Calculations on ordered ZrSe1.75S0.25 [R3m] with LDA (remark: doubtful: the gap is so narrow that the bands may be crossed or inverted) yield a calculated electronic band gap of 0.0 eV.
Calculations on PtZn3 [I4/mmm] with PBEsol yield a calculated electronic band gap of 0.0 eV.
With vdW-DF-cx, we obtain for a neutral vacancy on the K sublattice in K2NiPbN6O12 [Fm-3] (44-atom cell) a total spin moment per cell of 3 Bohr magnetons and a largest local spin magnetic moment μ_spin of 1.029 Bohr magnetons.
Calculations on the (110) surface of MgNbRuAl [F-43m] (4.4 Å film) with r²SCAN+rVV10 yield a work function φ of 4.2 eV.
With PBEsol, we obtain for the (100) facet of In2AlAsSb2 [I-4m2] (6.6 Å film) a surface formation energy of 0.6 J/m2.
With PBEsol, we obtain for P substituting for N in Ti6CN2 [P42/mnm] (1 in 8) an electronic DOS in a window of about ±0.4 eV centered on the Fermi energy of 0.560 states/eV per atom.
With LDA, we obtain for a neutral Zr-on-Hf antisite (site 4 of 4) in Hf4ZrSSe9 [P3m1] (45-atom cell, from the pure elements) (remark: doubtful: it includes the strain energy of another functional's geometry) an E_form of -0.1 eV.
Calculations on Y3ScPt4Ag4 [Cm] with PET-MAD-S 1.6 (machine-learned potential) yield an elastic-constant Debye temperature T_D of 232.4 K.